Calculated properties

## ZrTa3O6 [R-3]
MACE-MPA-0 (machine-learned potential) results
C$_{44}$: 57.22 GPa
ν$_{VRH}$: 0.339
longitudinal acoustic velocity (polycrystalline average): 4.712 km s⁻¹
v$_t$ (polycrystal): 2.324 km s⁻¹
Θ$_D$ (elastic): 319.2 K

## Sn$_4$SSe$_2$Te [P4/mmm]
MACE-MPA-0 (machine-learned potential) results
C$_{44}$: 5.59 GPa
ν$_{VRH}$: 0.342
longitudinal acoustic velocity (polycrystalline average): 3.434 km s⁻¹
v$_t$ (polycrystal): 1.682 km s⁻¹
Θ$_D$ (elastic): 184.4 K

## Ta$_2$MoSi$_2$C$_5$ [P3m1], P3m1 ordering, 36% unlike pairs
PET-OMAD-S (machine-learned potential) results
C$_{44}$: 44.14 GPa
maximum zone-centre vibrational frequency of the computational cell: 799.5 cm^-1
relative energy vs. the P3m1 ordering with 43% heteroatomic pairs: -27.62 meV/atom
ν$_{VRH}$: 0.345
longitudinal acoustic velocity (polycrystalline average): 6.300 km s⁻¹
v$_t$ (polycrystal): 3.067 km s⁻¹

## ZrPt$_2$In$_5$ [I4/mmm]
PET-OMat-S (machine-learned potential) results
C$_{44}$: 34.02 GPa
ν$_{VRH}$: 0.349
longitudinal acoustic velocity (polycrystalline average): 3.405 km s⁻¹
v$_t$ (polycrystal): 1.641 km s⁻¹
Θ$_D$ (elastic): 200.1 K